formula & space group & system & method & remark & result \\
\hline
ZrMnGe & I4/mmm & - & DFT-PBEsol & - & density of states within about 0.2 eV of the Fermi level 0.730 states/eV per atom; spin polarisation near the Fermi level 29.01 %; largest spin moment on one atom 1.818 μB \\
Ge2Nb & I4/mmm, #139 & - & DFT (r2SCAN) & - & density of states within about 0.2 eV of the Fermi level 0.293 states/eV per atom; mean Fermi velocity 7.377 10⁵ m/s \\
FeHfSb & P63mc, #186 & - & DFT-PBEsol & - & density of states within about 0.2 eV of the Fermi level 0.707 states/eV per atom; spin polarisation near the Fermi level -76.64 %; largest spin moment on one atom 0.961 μB; magnetocrystalline anisotropy (positive for an easy axis) -0.042 meV/atom; magnetocrystalline anisotropy per volume (positive for an easy axis) -0.391 MJ/m³; orbital moment of the most magnetic element 0.047 μB \\
Ag5Au2 & I4/mmm, #139 & +2% biaxial strain in the (100) plane, other dimensions held & DFT (r2SCAN) & doubtful: the k-mesh, or the interpolation on it, may be too coarse & density of states within about 0.2 eV of the Fermi level 0.233 states/eV per atom \\